Simulation summary

| Compound | Space group | Method | Calculated band gap [eV] |
|---|---|---|---|
| Ra2Si | Pnma | hybrid DFT (HSE06) | 0.2 |